First-principles data

r2SCAN predicts that AuPd₂BaP (space group P4/nmm) has a Ba 5p orbital occupancy per atom of 6.0, a centre of gravity of the occupied Ba 5p states with respect to the Fermi energy of -13.47 eV, a Pd 4d orbital occupancy per atom of 9.4, a centre of gravity of the occupied Pd 4d states with respect to the Fermi energy of -2.75 eV, an Au 5d orbital occupancy per atom of 9.7 and a centre of gravity of the occupied Au 5d states with respect to the Fermi energy of -4.99 eV.